Calculated properties

Q: What does HISS+SOC give for ZnPbSrO<sub>2</sub>ICl [Cm, monoclinic]?
A: The computed minimum direct band gap is 3.917 eV and the orientationally averaged effective hole mass (harmonic average) is 0.839 m_0.

Q: What does PET-MAD-S 1.6 (machine-learned potential) give for Al<sub>3</sub>Ga<sub>2</sub>In<sub>2</sub>As<sub>7</sub> [R3m, rhombohedral]?
A: The incompressibility is 63 GPa.

Q: What does PET-MAD-S 1.6 (machine-learned potential) give for AlGa<sub>2</sub>In<sub>3</sub>Sb<sub>6</sub> [P3m1, trigonal]?
A: The C<sub>44</sub> is 19.95 GPa, the ν<sub>VRH</sub> is 0.273, the estimated Vickers hardness (empirical correlation) is 3.695 GPa, the v<sub>L</sub> (polycrystal) is 3.822 km s⁻¹, the transverse elastic wave velocity in the polycrystal is 2.135 km s⁻¹ and the θ<sub>D</sub>^el is 222.9 K.

Task: estimate the DFT-PBEsol result for CuPt<sub>2</sub>Ti [I4/mmm, tetragonal].
Answer: θ<sub>D</sub>^el 360.6 K

Q: What does evGW@r²SCAN give for CuLaOS [P4/nmm, tetragonal]?
A: The computed band gap is 3.41 eV.
When it is measured, the band gap is 3.14 eV (tetragonal, direct).

Q: What does DFT-PBEsol give for hawleyite (CdS) (under uniaxial strain of +1.5% in the [111] direction, other dimensions fixed)?
A: The E(ε) − E(0) is 1.616 meV per atom and the σ (uniaxial, tension positive) is 1.425 GPa.

Task: estimate the r²SCAN+rVV10 result for 3R-WS<sub>2</sub> (applied [1-100]–[11-20] shear of +4.5%).
Answer: computed minimum direct band gap 1.954 eV
When unstrained WS2 (3R, R3m) is measured, the smallest direct gap is 2.06 eV (77 K, A exciton transition energy, exciton binding not added).

Task: estimate the DFT-r2SCAN result for Rb4MgP2 [R-3m].
Answer: formation energy from the elements -0.44 eV per atom